Computed values

Compound  Space group  Case  Functional  Remark  Nuclear quadrupole coupling constant C_Q of ⁷³Ge [MHz]  net unpaired spin inside the atomic Voronoi polyhedron [electrons]
alpha-quartz germanium(IV) oxide  P3_121  F_O–Al_Ge complex, charge +1, spin 1/2, about C1 symmetry, nucleus: Ge with 4 O at 1.73 to 1.75 Å, 4.03 Å from the atom with the most spin  r2SCAN on HSE06 geometries  HSE06, which gave the structure, may spread the hole too far  9.83  -0.002